DFT results

Crystal  Symmetry  Method  Result
monoclinic lanthanum osmium platinum chloride (La6OsPt2Cl3)  #12  r2SCAN+rVV10  plasma frequency 2.46 eV; root-mean-square Fermi velocity 3.21 ×10⁵ m/s; ρ0λ product 27.5 ×10⁻¹⁶ Ω m²; smallest intraband plasma frequency 1.17 eV; maximum plasma frequency 2.93 eV; best-axis ρλ 20.0 ×10⁻¹⁶ Ω m²
orthorhombic lanthanum yttrium aluminum germanide (LaYAlGe)  #38  r2SCAN meta-GGA  plasma frequency 2.79 eV; root-mean-square Fermi velocity 3.89 ×10⁵ m/s; ρ0λ product 26.1 ×10⁻¹⁶ Ω m²; smallest intraband plasma frequency 2.03 eV; maximum plasma frequency 3.73 eV; best-axis ρλ 16.3 ×10⁻¹⁶ Ω m²
orthorhombic LaGd2Mg3Ir2Pt  #38  r2SCAN meta-GGA  plasma frequency 2.40 eV; root-mean-square Fermi velocity 2.99 ×10⁵ m/s; ρ0λ product 27.6 ×10⁻¹⁶ Ω m²; smallest intraband plasma frequency 1.89 eV; maximum plasma frequency 3.17 eV; best-axis ρλ 16.1 ×10⁻¹⁶ Ω m²
orthorhombic Pd4PtCu3 intermetallic  #71  r2SCAN meta-GGA  plasma frequency 4.20 eV; root-mean-square Fermi velocity 3.42 ×10⁵ m/s; ρ0λ product 11.4 ×10⁻¹⁶ Ω m²; smallest intraband plasma frequency 3.19 eV; maximum plasma frequency 5.11 eV; best-axis ρλ 7.94 ×10⁻¹⁶ Ω m²
tetragonal MgTiIn2 intermetallic  #123  r2SCAN meta-GGA  plasma frequency 3.45 eV; root-mean-square Fermi velocity 4.41 ×10⁵ m/s; ρ0λ product 20.3 ×10⁻¹⁶ Ω m²; smallest intraband plasma frequency 3.09 eV; maximum plasma frequency 3.62 eV; best-axis ρλ 18.9 ×10⁻¹⁶ Ω m²
monoclinic barium nickel hafnium sulfide (BaNiHfS3)  #11  r2SCAN meta-GGA  plasma frequency 1.09 eV; root-mean-square Fermi velocity 2.71 ×10⁵ m/s; ρ0λ product 126 ×10⁻¹⁶ Ω m²; smallest intraband plasma frequency 0.67 eV; maximum plasma frequency 1.42 eV; best-axis ρλ 77.3 ×10⁻¹⁶ Ω m²
hexagonal HfZrGeC  #187  r2SCAN meta-GGA  plasma frequency 4.46 eV; root-mean-square Fermi velocity 5.97 ×10⁵ m/s; ρ0λ product 16.1 ×10⁻¹⁶ Ω m²; smallest intraband plasma frequency 3.08 eV; maximum plasma frequency 5.01 eV; best-axis ρλ 13.5 ×10⁻¹⁶ Ω m²
tetragonal lanthanum copper silicide (LaCu9Si4)  #140  r2SCAN meta-GGA  plasma frequency 2.95 eV; root-mean-square Fermi velocity 4.68 ×10⁵ m/s; ρ0λ product 28.2 ×10⁻¹⁶ Ω m²; smallest intraband plasma frequency 2.61 eV; maximum plasma frequency 3.10 eV; best-axis ρλ 25.5 ×10⁻¹⁶ Ω m²
Ta13Mo3  Amm2  r2SCAN meta-GGA  plasma frequency 6.80 eV; root-mean-square Fermi velocity 5.37 ×10⁵ m/s; ρ0λ product 6.09 ×10⁻¹⁶ Ω m²; smallest intraband plasma frequency 6.68 eV; maximum plasma frequency 6.93 eV; best-axis ρλ 5.83 ×10⁻¹⁶ Ω m²
orthorhombic ScZrCu2 intermetallic  #63  r2SCAN meta-GGA  plasma frequency 2.68 eV; root-mean-square Fermi velocity 2.92 ×10⁵ m/s; ρ0λ product 22.2 ×10⁻¹⁶ Ω m²; smallest intraband plasma frequency 1.62 eV; maximum plasma frequency 3.55 eV; best-axis ρλ 14.4 ×10⁻¹⁶ Ω m²
NbNi6Ga  P-6m2  r2SCAN meta-GGA  plasma frequency 2.14 eV; root-mean-square Fermi velocity 2.07 ×10⁵ m/s; ρ0λ product 24.9 ×10⁻¹⁶ Ω m²; smallest intraband plasma frequency 1.80 eV; maximum plasma frequency 2.71 eV; best-axis ρλ 13.7 ×10⁻¹⁶ Ω m²
hexagonal magnesium ruthenium iridium silicide (Mg4RuIrSi2)  #187  r2SCAN meta-GGA  plasma frequency 5.28 eV; root-mean-square Fermi velocity 6.45 ×10⁵ m/s; ρ0λ product 13.7 ×10⁻¹⁶ Ω m²; smallest intraband plasma frequency 1.83 eV; maximum plasma frequency 6.34 eV; best-axis ρλ 10.2 ×10⁻¹⁶ Ω m²
LaMgZn11  C2/m  r2SCAN meta-GGA  plasma frequency 5.16 eV; root-mean-square Fermi velocity 8.81 ×10⁵ m/s; ρ0λ product 17.6 ×10⁻¹⁶ Ω m²; smallest intraband plasma frequency 4.50 eV; maximum plasma frequency 6.23 eV; best-axis ρλ 12.6 ×10⁻¹⁶ Ω m²
tetragonal lanthanum rhodium gold germanide (La2RhAu3Ge4)  #115  r2SCAN meta-GGA  plasma frequency 4.01 eV; root-mean-square Fermi velocity 4.89 ×10⁵ m/s; ρ0λ product 15.7 ×10⁻¹⁶ Ω m²; smallest intraband plasma frequency 3.24 eV; maximum plasma frequency 4.35 eV; best-axis ρλ 13.3 ×10⁻¹⁶ Ω m²
tetragonal strontium gallium germanide (SrGa3Ge)  #107  r2SCAN meta-GGA  plasma frequency 5.27 eV; root-mean-square Fermi velocity 9.85 ×10⁵ m/s; ρ0λ product 19.2 ×10⁻¹⁶ Ω m²; smallest intraband plasma frequency 2.26 eV; maximum plasma frequency 6.25 eV; best-axis ρλ 14.2 ×10⁻¹⁶ Ω m²
orthorhombic Ba3CuAu3 intermetallic  #44  r2SCAN meta-GGA  plasma frequency 3.19 eV; root-mean-square Fermi velocity 4.31 ×10⁵ m/s; ρ0λ product 23.8 ×10⁻¹⁶ Ω m²; smallest intraband plasma frequency 2.88 eV; maximum plasma frequency 3.73 eV; best-axis ρλ 19.7 ×10⁻¹⁶ Ω m²
orthorhombic ordered Mg1.5Zn4.5Al  #71  r2SCAN meta-GGA  plasma frequency 6.57 eV; root-mean-square Fermi velocity 9.79 ×10⁵ m/s; ρ0λ product 11.7 ×10⁻¹⁶ Ω m²; smallest intraband plasma frequency 6.26 eV; maximum plasma frequency 7.14 eV; best-axis ρλ 10.4 ×10⁻¹⁶ Ω m²
La2Rh3Au  R-3m  r2SCAN meta-GGA  plasma frequency 3.63 eV; root-mean-square Fermi velocity 3.88 ×10⁵ m/s; ρ0λ product 15.1 ×10⁻¹⁶ Ω m²; smallest intraband plasma frequency 3.59 eV; maximum plasma frequency 3.64 eV; best-axis ρλ 14.7 ×10⁻¹⁶ Ω m²
orthorhombic Ti6SiN4  #63  r2SCAN meta-GGA  plasma frequency 3.14 eV; root-mean-square Fermi velocity 2.83 ×10⁵ m/s; ρ0λ product 15.2 ×10⁻¹⁶ Ω m²; smallest intraband plasma frequency 2.70 eV; maximum plasma frequency 3.59 eV; best-axis ρλ 11.5 ×10⁻¹⁶ Ω m²
rhombohedral scandium hafnium telluride (ScHf3Te8)  #166  r2SCAN+rVV10  plasma frequency 2.53 eV; root-mean-square Fermi velocity 5.87 ×10⁵ m/s; ρ0λ product 47.6 ×10⁻¹⁶ Ω m²; smallest intraband plasma frequency 1.67 eV; maximum plasma frequency 2.87 eV; best-axis ρλ 38.0 ×10⁻¹⁶ Ω m²
Ir5ZnAl4  P4/mmm  r2SCAN meta-GGA  plasma frequency 4.92 eV; root-mean-square Fermi velocity 10.3 ×10⁵ m/s; ρ0λ product 21.5 ×10⁻¹⁶ Ω m²; smallest intraband plasma frequency 4.54 eV; maximum plasma frequency 5.10 eV; best-axis ρλ 19.7 ×10⁻¹⁶ Ω m²
ScMg2In  Amm2  r2SCAN meta-GGA  plasma frequency 4.04 eV; root-mean-square Fermi velocity 5.78 ×10⁵ m/s; ρ0λ product 18.4 ×10⁻¹⁶ Ω m²; smallest intraband plasma frequency 3.60 eV; maximum plasma frequency 4.76 eV; best-axis ρλ 14.1 ×10⁻¹⁶ Ω m²
tetragonal Rh2PdIn3 intermetallic  #123  r2SCAN meta-GGA  plasma frequency 4.94 eV; root-mean-square Fermi velocity 6.00 ×10⁵ m/s; ρ0λ product 14.0 ×10⁻¹⁶ Ω m²; smallest intraband plasma frequency 4.46 eV; maximum plasma frequency 5.79 eV; best-axis ρλ 11.4 ×10⁻¹⁶ Ω m²
CaMgPdAg  F-43m  r2SCAN meta-GGA  plasma frequency 6.61 eV; root-mean-square Fermi velocity 9.46 ×10⁵ m/s; ρ0λ product 10.8 ×10⁻¹⁶ Ω m²
tetragonal CoRhSn4 intermetallic  #140  r2SCAN meta-GGA  plasma frequency 2.72 eV; root-mean-square Fermi velocity 3.65 ×10⁵ m/s; ρ0λ product 29.4 ×10⁻¹⁶ Ω m²; smallest intraband plasma frequency 2.60 eV; maximum plasma frequency 2.78 eV; best-axis ρλ 27.1 ×10⁻¹⁶ Ω m²
SrAgSi3  I4mm  r2SCAN meta-GGA  plasma frequency 5.23 eV; root-mean-square Fermi velocity 9.29 ×10⁵ m/s; ρ0λ product 18.4 ×10⁻¹⁶ Ω m²; smallest intraband plasma frequency 2.46 eV; maximum plasma frequency 6.16 eV; best-axis ρλ 13.8 ×10⁻¹⁶ Ω m²
monoclinic titanium molybdenum tin carbide (Ti2Mo4Sn3C3)  #15  r2SCAN meta-GGA  plasma frequency 3.18 eV; root-mean-square Fermi velocity 3.07 ×10⁵ m/s; ρ0λ product 16.6 ×10⁻¹⁶ Ω m²; smallest intraband plasma frequency 2.62 eV; maximum plasma frequency 3.48 eV; best-axis ρλ 14.0 ×10⁻¹⁶ Ω m²
orthorhombic YZnIn intermetallic  #44  r2SCAN meta-GGA  plasma frequency 3.14 eV; root-mean-square Fermi velocity 4.25 ×10⁵ m/s; ρ0λ product 25.4 ×10⁻¹⁶ Ω m²; smallest intraband plasma frequency 2.46 eV; maximum plasma frequency 3.44 eV; best-axis ρλ 21.6 ×10⁻¹⁶ Ω m²
tetragonal TiMo5Ga2 intermetallic  #115  r2SCAN meta-GGA  plasma frequency 2.71 eV; root-mean-square Fermi velocity 2.75 ×10⁵ m/s; ρ0λ product 20.0 ×10⁻¹⁶ Ω m²; smallest intraband plasma frequency 2.48 eV; maximum plasma frequency 3.10 eV; best-axis ρλ 15.1 ×10⁻¹⁶ Ω m²
triclinic tungsten aluminum germanide (W2Al3Ge)  #1  r2SCAN meta-GGA  plasma frequency 2.45 eV; root-mean-square Fermi velocity 4.04 ×10⁵ m/s; ρ0λ product 35.9 ×10⁻¹⁶ Ω m²; smallest intraband plasma frequency 2.31 eV; maximum plasma frequency 2.70 eV; best-axis ρλ 28.4 ×10⁻¹⁶ Ω m²
tetragonal WCrAl2 intermetallic  #99  r2SCAN meta-GGA  plasma frequency 4.06 eV; root-mean-square Fermi velocity 4.76 ×10⁵ m/s; ρ0λ product 14.6 ×10⁻¹⁶ Ω m²; smallest intraband plasma frequency 2.51 eV; maximum plasma frequency 4.65 eV; best-axis ρλ 11.3 ×10⁻¹⁶ Ω m²
Co2Al  Cmmm  r2SCAN meta-GGA  plasma frequency 5.30 eV; root-mean-square Fermi velocity 6.27 ×10⁵ m/s; ρ0λ product 12.3 ×10⁻¹⁶ Ω m²; smallest intraband plasma frequency 4.91 eV; maximum plasma frequency 5.58 eV; best-axis ρλ 10.6 ×10⁻¹⁶ Ω m²